Crystal & Space group & Functional & max. phonon frequency [cm⁻¹] & Highest zone-centre LO frequency [cm⁻¹] & DOS-weighted average phonon frequency ω$_{av}$ [cm⁻¹] & Debye temperature Θ$_D$ based on the mean phonon frequency ⟨ω⟩ [K] & Largest phonon DOS gap [cm⁻¹] & Zero-point energy correction [meV per atom] \\
\hline
Ba$_2$ZnBiAs & P2$_1$/m, monoclinic & r2SCAN+rVV10 & 265 & 265 & 98 & 188 & 85 & 18.3 \\
C$_2$H$_{12}$ClNNa$_2$O$_8$P$_2$ & P2$_1$/m, monoclinic & r2SCAN+rVV10 & 3698 & 3698 & 992 & 1903 & 908 & 184.5 \\